Simulation summary

Calculations on α-GeTe (space group R3m) (+1% uniaxial strain along [1-100]) with HSE06 yield a calculated bandgap energy of 0.70 eV. When unstrained GeTe (R3m) is measured, the optical gap is 0.8 eV (crystalline, approximate absorption edge, probably Burstein-shifted above the true gap).
With BEEF-vdW, we obtain for BaAu3Si (space group R3m) a ΔE_f of -0.56 eV/atom.
Calculations on ScAlN2 (space group R-3m) (at 7.5 GPa) with GAM (remark: without LO-TO splitting) yield a top zone-centre optical mode of 674 1/cm.
With r²SCAN, we obtain for LiNaMoS₄ (space group #82) a minimum optical phonon frequency ω_min at the Γ point (imaginary modes negative) of 18.44 1/cm, a ⟨ε_∞⟩ of 3.734 and a static refractive index n(0) averaged over directions of 1.932.